At the PET-MAD-S 1.6 (machine-learned potential) level, TaTiW₂ (#47) (3/3 superlattice) shows a heat of formation of -0.03 eV/atom. At the DFT-PBEsol level, Co₆GeNb₄Si (#187) (2/2 superlattice) shows a calculated energy band gap of 0.00 eV. At the hybrid DFT (HSE06) level, Ca₂Cl₆LiNa (#146) (1/1 superlattice) shows a CBM effective mass of 0.42 m0. According to PET-OMat-S (machine-learned potential), AlGaLa₂Mg₂Y₂ (#28) (2/2 superlattice) has a compression modulus of 42 GPa. According to DFT (r2SCAN), NiAs-type AlAs (#194) has a DOS within ~0.4 eV of E_F of 0.188 states/eV per atom. At the hybrid DFT (HSE06) level, NiIn2 (I4/mcm) shows a calculated energy band gap of 0.00 eV. According to BEEF-vdW, Sn₂Ti₃Zr₃ (#187) (1/1 superlattice) has a reflectance at 589 nm of 53.95 %, a refractive index at 589 nm of 2.983, a k at 589 nm of 3.170, a refractive index at 193 nm of 1.199 and a k at 193 nm of 2.426. At the SevenNet-l3i5 (machine-learned potential) level, CaIr₂O₆Sr (#38) (1/1 superlattice) shows a compression modulus of 148 GPa. At the RPA@r2SCAN level, CoNbPtRu (#47) shows a heat of formation of -0.37 eV/atom. At the G0W0+BSE level, Al₂Cl₂SSe (#6) shows a ground-state direct-exciton binding energy of 0.785 eV, a reflectance at 589 nm of 11.28 % and a refractive index at 589 nm of 2.011. At the DFT-PBEsol level, PbS₃Th (#11) shows a heat of formation of -1.41 eV/atom. At the MS-PBEl level, AgInSeTe (#160) (remark: doubtful: it includes the strain energy of another functional's geometry) shows a heat of formation of -0.26 eV/atom.